[SevenNet-l3i5 (machine-learned potential)] Cs2ZnCl3F2 in Amm2 (remark: doubtful: the cell and its end members may not have kept one structure): alloy formation enthalpy from the P4/mmm parent compounds Cs2ZnF5 and Cs2ZnCl5 = -18.49 meV/atom